DFT results

Compound & Symmetry & System & Theory & Remark & Result \\
\hline
AgAuCl$_{4}$ (silver gold chloride) & - & two-dimensional crystal & PBEsol & - & EA 5.72 eV \\
Y-Ni-Sn compound YNiSn & P$\bar{6}$2m & (10$\bar{1}$0)-oriented surface, film thickness 18.7 Å & HSE06 & doubtful: it includes the strain energy of another functional's geometry & surface energy 1.48 J/m2 \\
Li2TiF6 & P-31m & neutral Li vacancy, 27-atom cell & TASK & - & total spin magnetic moment of the cell 1.001 μ_B; largest local spin magnetic moment μ$_{spin}$ 0.154 μ_B \\
Mg4CuO5 & I4/mmm & (110) surface, 8.4 Å film & PBEsol & doubtful & surface energy 0.91 J/m2 \\
Sr-Ca-Au compound SrCa$_{2}$Au & Pnma & (010)-oriented surface, film thickness 5.0 Å & r²SCAN & - & surface energy 0.47 J/m2 \\
FeGe2 & I4/mcm & Cr substituting for Fe, 1 in 8 & PBEsol+DMFT & - & largest lasting magnetic moment of any d shell in the paramagnetic regime 0.899 μ_B; largest equal-time local magnetic moment of any d shell 1.969 μ_B \\
LaSc5Rh4 & P4/mmm & (101) surface, 12.6 Å film & rMS-RPBEl & doubtful & DOS near E$_{F}$ (about ±0.2 eV) 0.642 states/eV per atom \\
Sr$_{2}$ScO$_{3}$F & P4/nmm & - & SevenNet-0 (machine-learned potential) & - & ΔH$_{f}$ -3.31 eV atom⁻¹ \\
ScHf$_{6}$N$_{8}$ (scandium hafnium nitride) & Fm$\bar{3}$m & - & HSE12s & - & DOS near E$_{F}$ (about ±0.4 eV) 0.132 states/eV per atom \\
Cu$_{2}$Ga$_{2}$Se$_{3}$Te & C2 & - & PET-OMAD-S+D3(BJ) (machine-learned potential) & - & polycrystalline shear modulus in the Voigt-Reuss-Hill approximation 26.26 GPa; VRH-averaged elastic modulus E 69.99 GPa; Poisson's ratio (Voigt–Reuss–Hill average) 0.333 \\
LaCoNiP$_{2}$ (lanthanum cobalt nickel phosphide) & - & (100)-oriented film, thickness ≈ 8 Å, Gd substituted for the outermost La & PBEsol & - & DOS near E$_{F}$ (about ±0.2 eV) 0.648 states/eV per atom; electron spin polarization in an energy window around E$_{F}$ -6.81 %; largest local spin magnetic moment μ$_{spin}$ 6.951 μ_B \\
Cu$_{2}$Ti$_{3}$CrS$_{8}$ (copper titanium chromium sulfide) & R$\bar{3}$m & - & r2SCAN+rVV10 & not the ground state; doubtful & electron spin polarization in an energy window around E$_{F}$ -21.55 % \\